{"formula": "interfacial O vacancy in the SiO2/Si(001) model 3", "case": "5.6 Å deep in the a-SiO2 layer measured from interface 1, bonded to 2 Si", "xc": "r2SCAN meta-GGA", "remark": "one site in one model; not converged with the cell's size; the same calculation in HSE06 missed its lab check", "effective correlation energy U (negative for negative-U behavior), charge state +1 [eV]": -1.71}
{"formula": "electron-induced dipolar dissociation of gaseous GeH2(CO) into H⁻ and GeH(CO)⁺", "xc": "CCSD(T)//ωB97X-D3(BJ)", "remark": "not checked against measurements", "thermochemical threshold Eth(0 K) [eV]": 9.71}
{"formula": "perovskite cell of 8 SrHfO3 units with 2 of its strontium atoms replaced by calcium", "case": "stress-free crystal modeled by one SQS with P21/m symmetry, pseudocubic lattice constants a ≤ b ≤ c", "xc": "DFT-LDA", "remark": "the same calculation in r2SCAN+rVV10 missed its lab check", "soft-mode frequency (E ∥ a) [cm^-1]": 94, "soft-mode frequency (E ∥ b) [cm^-1]": 103, "soft-mode frequency along the c axis [cm^-1]": 191, "soft-mode share of the a-axis lattice permittivity": 0.11, "soft-mode fraction of the ionic dielectric constant along b": 0.12, "soft-mode share of the c-axis lattice permittivity": 0.15}
{"formula": "otherwise H-passivated Si(001)-(2×1) surface", "case": "band of the umbrella of GeH3 bonded to Ge (one mode per cell) at the reacting site before the step GeH3* → GeH* + H2(g) (at the two atoms of one dimer (Ge-GeH3 and Ge-H)), slab model with a cell area of 2.4 nm²", "xc": "DFT (PBEsol)", "remark": "not checked against measurements", "surface-normal component of the infrared intensity per cell [km/mol]": 94}
{"formula": "otherwise H-covered Ge(001)-2×1", "case": "band of the antisymmetric deformation of GeH3 bonded to Ge (2 modes per cell) at the reacting site before the step GeH3* → GeH* + H2(g) (at the two atoms of one dimer (Ge-GeH3 and Ge-H)), 2.6 nm² cell", "xc": "DFT (PBEsol)", "remark": "not checked against measurements; rough, from few k-points", "in-plane IR intensity per cell (x + y) [km/mol]": 140}
{"formula": "Cl on O's site in amorphous Ga-Zn oxide (Ga:Zn = 1:5)", "case": "at an O site originally bonded to Ga at 1.82 Å, Ga at 1.84 Å, Zn at 1.98 Å, Fermi level at the conduction band minimum, against ½Cl2 and ½O2", "xc": "HISS", "remark": "a learned potential made the glass; not checked against measurements; one site in one model", "formation energy in charge state +1 [eV]": 2.84}
{"formula": "chlorinated α-Al2O3(0001), with 5.1 terminal Cl and 5.1 bridging OH per nm²", "case": "etch step *AlCl + HCl(g) → *AlCl-Cl + H (on 1 Cl) (HCl splitting its H-Cl bond), 1.37 nm² cell", "xc": "r²SCAN+rVV10", "remark": "charges from the smooth valence density", "partial charge (Bader) on the reacting oxygen at the transition state [e]": -1.65, "partial charge (Bader) on the reacting aluminum at the transition state [e]": 2.47, "partial charge (Bader) on the reacting chlorine at the transition state [e]": -0.59, "partial charge (Bader) on the reacting hydrogen at the transition state [e]": 0.42}
{"formula": "intact N2 molecule in the interstitial space of amorphous In–Ga–Zn oxide (In/Ga/Zn = 1/2/1)", "case": "at a site beside a void where it rests at charge 0 as an N2 molecule, with N bonded to In at 2.53 Å, and N bonded to In at 2.50 Å, Fermi level at the conduction band minimum, against N2 gas", "xc": "HSE06 hybrid DFT", "remark": "a learned potential made the glass; not checked against measurements; without dispersion; one site in one model", "formation energy in charge state 0 [eV]": 0.96}
{"formula": "(001)-oriented polar orthorhombic Hf0.5Zr0.5O2 (space group Pca2_1) between short-circuited (110)-oriented molybdenum electrodes", "case": "8 cation planes thick, ordered alloy, bcc Mo strained to fit the film, abrupt single-domain model, polarization counted from cubic fluorite, with Y in place of all the outermost cations and 1/2 O removed for each outermost cation at its top interface, polarized toward the top interface, at the interface that the polarization points away from", "xc": "r²SCAN+rVV10", "remark": "not checked against measurements", "number of contacts per unit area between film Hf and electrode Mo atoms [per nm²]": 13.9, "min. contact length (film Hf to electrode Mo) [angstrom]": 2.93, "mean interfacial bond length between film Hf and electrode Mo [angstrom]": 3.45}
{"formula": "dipolar dissociation (DD) channel e⁻ + AlF(NH2) → [NH2]⁻ + [AlF]⁺ + e⁻ (gas phase)", "xc": "PBE0-D3(BJ)//ωB97X-D3(BJ)", "remark": "not checked against measurements", "thermochemical threshold Eth(0 K) [eV]": 11.44}
{"formula": "H:Si(001)-2×1 with one Sn atom paired with the first atom in its dimer", "case": "reaction H* + H* → H2(g) (recombinative desorption) at neighbouring atoms of two dimers in one row (Si-H and Si-H), 2.36 nm² simulation cell", "xc": "r²SCAN+rVV10", "remark": "not checked against measurements", "reaction energy including product desorption [eV]": 2.32, "ΔE_rxn (adsorbed products, before desorption) [eV]": 2.27, "ΔE_des of the gaseous product [eV]": 0.04}
{"formula": "cubic Au", "sg": "#225", "case": "Au-site Hf at the energy barrier top for 1/6[11-2] shear on (111)", "xc": "RPBE on r²SCAN geometries", "remark": "not checked against measurements", "ΔE_seg (site adjacent to the fault plane, nearest position, negative = segregation favored) [eV]": 0.061, "segregation energy at the lowest-energy site near the fault (negative = bound) [eV]": -0.007}